Within PET-OMat-S (machine-learned potential), Hf4ZrSc3Al12 (P1, triclinic) is found to have a bulk modulus K of 97 GPa. Within DFT (PBEsol), InAl4AsSb4 (R3m, rhombohedral) (remark: without LO-TO splitting) is found to have a highest optical phonon frequency at Γ of 348 1/cm. Within DFT (r2SCAN), Ga substituting for Sn in RhSn2 (I4/mcm) (1 in 16) is found to have a density of states N(E) averaged over approximately E_F ± 0.4 eV of 0.362 states/eV per atom. The (11-20) face of Cd3HgZnS5 (R3m, rhombohedral) (4.1 Å thin film) was studied in r²SCAN+D3(BJ)-ATM, where its VBM depth below vacuum equals 6.12 eV. Within optB86b-vdW, the (11-20) face of CaZnSi (P6_3/mmc, hexagonal) (10.4 Å thin film) (remark: doubtful: it includes the strain energy of another functional's geometry) is found to have a surface energy γ of 1.28 J m-2. A neutral Gd vacancy in SrGd2Al2O7 (I4/mmm, tetragonal) (48-atom supercell) was studied in DFT (PBEsol), where its average outward relaxation of the first-neighbor shell around the defect equals 0.148 Å and its maximum atomic displacement in the host lattice equals 0.275 Å. Within DFT (r2SCAN), Ga3Al2NP4 (Cm, monoclinic) is found to have an electron effective mass of 0.19 m_0. A Zr substitutional on W in α-WC (1 out of 18) was studied in optB88-vdW, where its density of states N(E) averaged over approximately E_F ± 0.4 eV equals 0.264 states/eV per atom. Hf3Ti3Ni4Zn2 (I4/mmm, tetragonal) was studied in DFT (PBEsol), where its density of states N(E) averaged over approximately E_F ± 0.4 eV equals 1.135 states/eV per atom. Within DFT-LDA, Li3Al2GaO6 (C2/m, monoclinic) (remark: doubtful: it includes the strain energy of another functional's geometry) is found to have a heat of formation of -2.83 eV/atom. A neutral O interstitial in BaNbP2O8 (C2/m, monoclinic) (36-atom supercell) was studied in DFT (PBEsol), where its density of states N(E) averaged over approximately E_F ± 0.4 eV equals 0.209 states/eV per atom. Within hybrid DFT (HSE06), the (10-10) face of RuZn2Si (P6_3/mmc, hexagonal) (10.3 Å thin film) (remark: doubtful) is found to have a density of states N(E) averaged over approximately E_F ± 0.2 eV of 0.340 states/eV per atom.